Computed values

## InAgSe$_2$O$_8$ (C2/m, monoclinic)
HSE06+BSE results
ground-state direct-exciton binding energy: 0.611 eV

## Ta2GaGe (R3m)
rev-vdW-DF2 results
remark: without LO-TO splitting
highest optical phonon frequency at Γ: 239 cm⁻¹

## Ru$_5$Ti$_2$W (Fmm2, orthorhombic), at the lattice parameters of WMo$_2$Ru$_5$
DFT-PBEsol results
remark: doubtful
bulk resistivity at room temperature: 103.3 μΩ-cm

## Ti4NiAl (I422)
DFT-r2SCAN results
density of states within about 0.2 eV of the Fermi energy: 1.343 states/eV per atom
orientationally averaged unscreened plasma frequency: 2.407 eV
in-plane Drude plasma frequency: 1.913 eV
Drude ħω_p (c-axis component): 3.171 eV
orientationally averaged ρλ figure of merit: 15.10 10⁻¹⁶ Ω m²
bulk resistivity × MFP, basal plane: 20.56 10⁻¹⁶ Ω m²

## Mo$_2$MgO$_4$ (Fd-3m, cubic)
PBEsol+DMFT results
largest long-lived d-shell local moment in the paramagnetic state: 0.404 Bohr magnetons
maximum equal-time d-shell moment: 1.775 Bohr magnetons
quasi-particle mass in units of the bare band mass: 1.501

## AlTaTiC (P-3m1, trigonal)
DFT-PBEsol results
ΔE$_f$: -0.68 eV atom⁻¹

## Zr$_3$SSe$_5$ (P3m1, trigonal), under an applied pressure of 1 GPa
rVV10 results
remark: without LO-TO splitting
highest optical phonon frequency at Γ: 301 cm⁻¹

## Cu$_2$NiTa (P4/mmm, tetragonal), at the lattice parameters of TaNiAl$_2$
DFT-HSE06 results
density of states within about 0.2 eV of the Fermi energy: 0.635 states/eV per atom
average v$_F$: 4.234 10⁵ m/s

## Ru$_2$V (Immm, orthorhombic)
RPA@r2SCAN results
ΔE$_f$: -0.03 eV atom⁻¹

## SrSbAs (P3m1, trigonal), at the lattice parameters of BaSbAs
DFT-r2SCAN results
mean nearest-neighbour (NN) spacing: 3.056 angstrom
mean Sr-site bond distance (CN = 12): 3.703 angstrom

## AlGaN$_2$ (Pmn2$_1$, orthorhombic)
DFT-r2SCAN results
ΔE$_f$: -1.14 eV atom⁻¹

## SnTi (Pnma, orthorhombic)
DFT-PBEsol results
mean atomic volume: 19.7 Å³/atom

## ZrPbO4 (I41md)
r2SCAN+rVV10 results
hole effective mass m$_h$* harmonically averaged over directions: 1.849 mₑ

## ScInAl2N4 (R-3m), -2.4% biaxial strain in the (0001) plane
DFT-HSE06 results
theoretical electronic band gap: 2.50 eV

## HgK$_2$SiSSe$_3$ (Cm, monoclinic)
DD-RSH-CAM results
theoretical direct gap E$_g$,dir: 2.630 eV

## Ir$_3$Fe (I4/mmm, tetragonal)
DFT-r2SCAN results
lowest zone-center optical phonon frequency (negative if imaginary): 131.6 cm⁻¹